Simulation summary

PET-OMat-S (machine-learned potential) run on In2GaAl2Sb5 in R3m, (11-20) surface, 4.5 Å film finished: surface energy σ = 0.4 J/m^2
PET-OMat-S (machine-learned potential) run on cubic SnCoAg₂ in F4̄3m, (110) surface plane, 9.0-Å-thick slab finished: surface energy σ = 0.7 J/m^2